Simulation summary

According to HSE06, a thin (11-20)-oriented layer of ScLaSe2 (about 12 Å thick (on the ordered crystal's own axes), with Y for the outermost La) has a vacuum work function of 2.84 eV.
According to HSE06, the (11-20) surface of SrNiCu2 (space group R-3m) (6.2 Å film) has a vacuum work function of 3.35 eV.
At the HSE06 level, a thin (001)-oriented layer of Ru6V5Mg (about 13 Å thick ({110} on the underlying cubic axes), with Os for the outermost Ru) shows a vacuum work function of 5.19 eV.
At the r²SCAN level, the Au7Pd2Ca3(100) surface (space group C2/m) (9.0 Å film) shows a vacuum work function of 3.88 eV.
According to HSE06, a thin (101)-oriented layer of InAg2Sr2 (about 9 Å thick (on the ordered crystal's own axes)) has a vacuum work function of 2.67 eV.
At the PBEsol level, the (100) surface of Sc4SiSe3 (space group I4/mmm) (10.8 Å film) shows a vacuum work function of 3.39 eV.
According to HSE06, the Mo2Si3C5(010) surface (space group Imm2) (15.3 Å film) has a vacuum work function of 5.09 eV.
At the PBEsol level, the hexagonal C40 TiSi2(0001) surface (6.5 Å film) shows a vacuum work function of 3.82 eV. When TiSi2 (Fddd) is measured, the work function is 3.95 eV.
At the PBEsol level, the Sn2Pt(001) surface (space group P2_1/c) (12.0 Å film) shows a vacuum work function of 4.38 eV.
According to r2SCAN+SOC, the Bi2Ti(100) surface (space group Fddd) (8.6 Å film) has a vacuum work function of 4.15 eV.
At the r2SCAN+D3(BJ)-ATM+SOC level, the Rh4Ir5(001) surface (space group Immm) (5.7 Å film) shows a vacuum work function of 5.28 eV.
At the r2SCAN+rVV10 level, the Al5CoMn4(110) surface (space group P4/mmm) (7.8 Å film) shows a vacuum work function of 4.69 eV.
According to r²SCAN, a thin (110)-oriented layer of Zr4ScN5 (about 10 Å thick ({210} on the underlying cubic axes), with C for the outermost N) has a vacuum work function of 3.00 eV.
At the HSE06 level, the PtRh2Ir(110) surface (space group P4/mmm) (5.7 Å film) shows a vacuum work function of 5.27 eV.
At the r²SCAN level, the IrMo(101) surface (space group P4/mmm) (8.9 Å film) shows a vacuum work function of 5.00 eV.
According to r2SCAN+SOC, the OsZrAs(10-10) surface (space group P-62m) (22.7 Å film) has a vacuum work function of 3.77 eV.
At the r²SCAN level, the (100) surface of NpCu2Ge2 (space group I4/mmm) (4.0 Å film) shows a vacuum work function of 4.18 eV.
According to r2SCAN+D3(BJ), a freestanding sheet of Sn2NbS6 (space group C2/m) (1 layer) has a vacuum work function of 5.75 eV.
At the r²SCAN level, the RuHf2Si2(010) surface (space group C2/m) (6.0 Å film) shows a vacuum work function of 4.29 eV.
At the r²SCAN level, a thin (110)-oriented layer of ZnAu2Y3 (about 13 Å thick) shows a vacuum work function of 3.45 eV.
According to r²SCAN, the Al3V4(100) surface (space group I4/mmm) (4.7 Å film) has a vacuum work function of 3.64 eV.
At the r²SCAN level, the (11-20) surface of SrPuO4 (space group R-3m) (5.8 Å film) (remark: doubtful) shows a vacuum work function of 4.44 eV.
At the PBEsol level, the Pd2B(010) surface (space group Pnnm) (10.2 Å film) shows a vacuum work function of 4.65 eV.
At the LDA level, the CuK2O2(110) surface (space group I4/mmm) (10.9 Å film) (remark: doubtful) shows a vacuum work function of 4.25 eV.
According to LDA, a thin (110)-oriented layer of Sn4Zn2Sr3 (about 9 Å thick (on the ordered crystal's own axes), with Si for the outermost Sn) has a vacuum work function of 2.73 eV.
At the HSE06 level, the (11-20) surface of Y2Ni2Te (space group P-6m2) (4.0 Å film) shows a vacuum work function of 3.76 eV.
According to PBEsol, the CuNi3(010) surface (space group C2/m) (4.9 Å film) has a vacuum work function of 4.56 eV.
According to HISS, the In2Au5Sb2(11-20) surface (space group P-3m1) (8.2 Å film) (remark: doubtful: the cells may differ in a second way, such as a distortion that only some of them made, so their differences needn't come from the stated change) has a vacuum work function of 4.40 eV.
According to rVV10, a freestanding sheet of Mo3NbS8 (space group Cm) (1 layer) has a vacuum work function of 6.01 eV.
At the r²SCAN level, the (11-20) surface of Zr2Ni3CuGa2 (space group P3m1) (4.1 Å film) shows a vacuum work function of 4.32 eV.
According to PBEsol, the (10-10) surface of FeCoSi (space group P-62m) (20.3 Å film) has a vacuum work function of 4.66 eV.
At the r2SCAN+rVV10 level, the NiZrGe(001) surface (space group Pnma) (7.3 Å film) shows a vacuum work function of 3.55 eV.